Simulation summary

## laitakarite (Bi4Se3) (No. 166)
r2SCAN+rVV10 results
rms atomic displacement of bismuth per Cartesian direction at 0 K: 0.038 Å
rms atomic displacement of selenium per Cartesian direction at 0 K: 0.046 Å

## C2H5N3OS (No. 14)
r2SCAN+rVV10 results
rms atomic displacement of carbon per Cartesian direction at 0 K: 0.067 Å
rms atomic displacement of hydrogen per Cartesian direction at 0 K: 0.142 Å
rms atomic displacement of oxygen per Cartesian direction at 0 K: 0.082 Å
rms atomic displacement of nitrogen per Cartesian direction at 0 K: 0.073 Å
rms atomic displacement of sulfur per Cartesian direction at 0 K: 0.068 Å

## β-Cu2HgI4
r2SCAN+rVV10 results
rms atomic displacement of copper per Cartesian direction at 0 K: 0.059 Å
rms atomic displacement of mercury per Cartesian direction at 0 K: 0.047 Å
rms atomic displacement of iodine per Cartesian direction at 0 K: 0.045 Å

## Ba3Hf2O5S2 (I4/mmm)
DFT (r2SCAN) results
rms atomic displacement of barium per Cartesian direction at 0 K: 0.037 Å
rms atomic displacement of hafnium per Cartesian direction at 0 K: 0.028 Å
rms atomic displacement of oxygen per Cartesian direction at 0 K: 0.061 Å
rms atomic displacement of sulfur per Cartesian direction at 0 K: 0.049 Å

## BaCaGe (Pnma)
DFT (r2SCAN) results
rms atomic displacement of barium per Cartesian direction at 0 K: 0.045 Å
rms atomic displacement of calcium per Cartesian direction at 0 K: 0.055 Å
rms atomic displacement of germanium per Cartesian direction at 0 K: 0.048 Å

## LaCuTeS (No. 14)
DFT (r2SCAN) results
rms atomic displacement of lanthanum per Cartesian direction at 0 K: 0.037 Å
rms atomic displacement of copper per Cartesian direction at 0 K: 0.052 Å
rms atomic displacement of tellurium per Cartesian direction at 0 K: 0.038 Å
rms atomic displacement of sulfur per Cartesian direction at 0 K: 0.051 Å

## Ba2FeScO6 (No. 225)
r2SCAN+U results
rms atomic displacement of barium per Cartesian direction at 0 K: 0.033 Å
rms atomic displacement of iron per Cartesian direction at 0 K: 0.034 Å
rms atomic displacement of scandium per Cartesian direction at 0 K: 0.041 Å
rms atomic displacement of oxygen per Cartesian direction at 0 K: 0.057 Å

## TmBi2O4Br (P4/mmm)
DFT (r2SCAN) results
rms atomic displacement of thulium per Cartesian direction at 0 K: 0.031 Å
rms atomic displacement of bismuth per Cartesian direction at 0 K: 0.030 Å
rms atomic displacement of oxygen per Cartesian direction at 0 K: 0.055 Å
rms atomic displacement of bromine per Cartesian direction at 0 K: 0.051 Å

## K4Na2TeO6 (No. 14)
DFT (r2SCAN) results
rms atomic displacement of potassium per Cartesian direction at 0 K: 0.060 Å
rms atomic displacement of sodium per Cartesian direction at 0 K: 0.069 Å
rms atomic displacement of tellurium per Cartesian direction at 0 K: 0.031 Å
rms atomic displacement of oxygen per Cartesian direction at 0 K: 0.060 Å

## TiW3 (Fm-3m)
DFT (r2SCAN) results
rms atomic displacement of titanium per Cartesian direction at 0 K: 0.038 Å
rms atomic displacement of tungsten per Cartesian direction at 0 K: 0.026 Å

## CuHgSeCl (No. 55)
DFT (r2SCAN) results
rms atomic displacement of copper per Cartesian direction at 0 K: 0.058 Å
rms atomic displacement of mercury per Cartesian direction at 0 K: 0.044 Å
rms atomic displacement of selenium per Cartesian direction at 0 K: 0.044 Å
rms atomic displacement of chlorine per Cartesian direction at 0 K: 0.068 Å

## Rb3AsSe4 (Pnma)
r2SCAN+rVV10 results
rms atomic displacement of rubidium per Cartesian direction at 0 K: 0.058 Å
rms atomic displacement of arsenic per Cartesian direction at 0 K: 0.043 Å
rms atomic displacement of selenium per Cartesian direction at 0 K: 0.053 Å

## CuGeAsS (No. 160)
DFT (r2SCAN) results
rms atomic displacement of copper per Cartesian direction at 0 K: 0.051 Å
rms atomic displacement of germanium per Cartesian direction at 0 K: 0.041 Å
rms atomic displacement of arsenic per Cartesian direction at 0 K: 0.041 Å
rms atomic displacement of sulfur per Cartesian direction at 0 K: 0.050 Å

## Sr6MnIn(BO3)6 (No. 2)
r2SCAN+U results
rms atomic displacement of strontium per Cartesian direction at 0 K: 0.040 Å
rms atomic displacement of manganese per Cartesian direction at 0 K: 0.038 Å
rms atomic displacement of indium per Cartesian direction at 0 K: 0.033 Å
rms atomic displacement of boron per Cartesian direction at 0 K: 0.052 Å
rms atomic displacement of oxygen per Cartesian direction at 0 K: 0.058 Å

## AgCuHgGeS4 (No. 82)
DFT (r2SCAN) results
rms atomic displacement of silver per Cartesian direction at 0 K: 0.055 Å
rms atomic displacement of copper per Cartesian direction at 0 K: 0.055 Å
rms atomic displacement of mercury per Cartesian direction at 0 K: 0.046 Å
rms atomic displacement of germanium per Cartesian direction at 0 K: 0.041 Å
rms atomic displacement of sulfur per Cartesian direction at 0 K: 0.052 Å

## MgHfN2 (No. 166)
DFT (r2SCAN) results
rms atomic displacement of magnesium per Cartesian direction at 0 K: 0.051 Å
rms atomic displacement of hafnium per Cartesian direction at 0 K: 0.027 Å
rms atomic displacement of nitrogen per Cartesian direction at 0 K: 0.050 Å

## SrAl2SiO3N2 (No. 19)
DFT (r2SCAN) results
rms atomic displacement of strontium per Cartesian direction at 0 K: 0.043 Å
rms atomic displacement of aluminum per Cartesian direction at 0 K: 0.042 Å
rms atomic displacement of silicon per Cartesian direction at 0 K: 0.039 Å
rms atomic displacement of oxygen per Cartesian direction at 0 K: 0.058 Å
rms atomic displacement of nitrogen per Cartesian direction at 0 K: 0.053 Å

## Sr6N2Te3 (No. 139)
r2SCAN+rVV10 results
rms atomic displacement of strontium per Cartesian direction at 0 K: 0.045 Å
rms atomic displacement of nitrogen per Cartesian direction at 0 K: 0.061 Å
rms atomic displacement of tellurium per Cartesian direction at 0 K: 0.042 Å

## Ba3CaSi2 (Ibam)
DFT (r2SCAN) results
rms atomic displacement of barium per Cartesian direction at 0 K: 0.047 Å
rms atomic displacement of calcium per Cartesian direction at 0 K: 0.056 Å
rms atomic displacement of silicon per Cartesian direction at 0 K: 0.062 Å

## Li8GeO6 (No. 185)
DFT (r2SCAN) results
rms atomic displacement of lithium per Cartesian direction at 0 K: 0.079 Å
rms atomic displacement of germanium per Cartesian direction at 0 K: 0.036 Å
rms atomic displacement of oxygen per Cartesian direction at 0 K: 0.056 Å

## CdPtF6 (No. 148)
DFT (r2SCAN) results
rms atomic displacement of cadmium per Cartesian direction at 0 K: 0.042 Å
rms atomic displacement of platinum per Cartesian direction at 0 K: 0.033 Å
rms atomic displacement of fluorine per Cartesian direction at 0 K: 0.067 Å

## LaTeCl (No. 129)
r2SCAN+rVV10 results
rms atomic displacement of lanthanum per Cartesian direction at 0 K: 0.037 Å
rms atomic displacement of tellurium per Cartesian direction at 0 K: 0.039 Å
rms atomic displacement of chlorine per Cartesian direction at 0 K: 0.054 Å

## delafossite CuFeO2 (R-3m)
r2SCAN+U results
rms atomic displacement of copper per Cartesian direction at 0 K: 0.050 Å
rms atomic displacement of iron per Cartesian direction at 0 K: 0.040 Å
rms atomic displacement of oxygen per Cartesian direction at 0 K: 0.053 Å

## Ca2NbN3 (Cmc21)
DFT (r2SCAN) results
rms atomic displacement of calcium per Cartesian direction at 0 K: 0.047 Å
rms atomic displacement of niobium per Cartesian direction at 0 K: 0.033 Å
rms atomic displacement of nitrogen per Cartesian direction at 0 K: 0.057 Å

## Sr2ThH8 (Immm)
DFT (r2SCAN) results
rms atomic displacement of strontium per Cartesian direction at 0 K: 0.042 Å
rms atomic displacement of thorium per Cartesian direction at 0 K: 0.029 Å
rms atomic displacement of hydrogen per Cartesian direction at 0 K: 0.144 Å

## Zr4ON3 (No. 65)
DFT (r2SCAN) results
rms atomic displacement of zirconium per Cartesian direction at 0 K: 0.033 Å
rms atomic displacement of oxygen per Cartesian direction at 0 K: 0.057 Å
rms atomic displacement of nitrogen per Cartesian direction at 0 K: 0.053 Å

## L21 Co2MnSi
DFT (r2SCAN) results
rms atomic displacement of cobalt per Cartesian direction at 0 K: 0.036 Å
rms atomic displacement of manganese per Cartesian direction at 0 K: 0.036 Å
rms atomic displacement of silicon per Cartesian direction at 0 K: 0.045 Å

## YTiGe (No. 139)
DFT (r2SCAN) results
rms atomic displacement of yttrium per Cartesian direction at 0 K: 0.038 Å
rms atomic displacement of titanium per Cartesian direction at 0 K: 0.045 Å
rms atomic displacement of germanium per Cartesian direction at 0 K: 0.040 Å

## Sr6CoRu2O12 (No. 12)
r2SCAN+U results
rms atomic displacement of strontium per Cartesian direction at 0 K: 0.040 Å
rms atomic displacement of cobalt per Cartesian direction at 0 K: 0.038 Å
rms atomic displacement of ruthenium per Cartesian direction at 0 K: 0.030 Å
rms atomic displacement of oxygen per Cartesian direction at 0 K: 0.061 Å

## CuMnIn2Te4 (No. 121)
r2SCAN+rVV10 results
rms atomic displacement of copper per Cartesian direction at 0 K: 0.056 Å
rms atomic displacement of manganese per Cartesian direction at 0 K: 0.055 Å
rms atomic displacement of indium per Cartesian direction at 0 K: 0.048 Å
rms atomic displacement of tellurium per Cartesian direction at 0 K: 0.047 Å

## Cs2IrOCl5 (No. 63)
r2SCAN+rVV10 results
rms atomic displacement of cesium per Cartesian direction at 0 K: 0.050 Å
rms atomic displacement of iridium per Cartesian direction at 0 K: 0.037 Å
rms atomic displacement of oxygen per Cartesian direction at 0 K: 0.074 Å
rms atomic displacement of chlorine per Cartesian direction at 0 K: 0.063 Å

## Na2SrV4O12 (No. 125)
DFT (r2SCAN) results
rms atomic displacement of sodium per Cartesian direction at 0 K: 0.073 Å
rms atomic displacement of strontium per Cartesian direction at 0 K: 0.041 Å
rms atomic displacement of vanadium per Cartesian direction at 0 K: 0.042 Å
rms atomic displacement of oxygen per Cartesian direction at 0 K: 0.065 Å